DFT results

Si dangling bond (backed by three N) near the interface of SiO2 on Si3N4, z = 2.0 Å into amorphous Si$_{3}$N$_{4}$, with z = 0 at interface 1 by TASK (remark: one site in one model; shallow levels aren't counted) => thermodynamically stable charge state with E$_{F}$ at the valence band maximum of amorphous Si$_{3}$N$_{4}$ 1 e, defect charge state with the Fermi level at the conduction band edge of amorphous Si$_{3}$N$_{4}$ -1 e